{"formula": "CrGaS2Br2", "sg": "Pmm2", "case": "ultrathin sheet, 1-layer slab", "xc": "GGA-PBE", "remark": "doubtful", "ionization potential [eV]": 6.10}
{"formula": "NaLaO2", "sg": "I41/amd", "case": "(001) surface, 11.4 Å film", "xc": "GGA-PBE", "ionization potential [eV]": 3.30}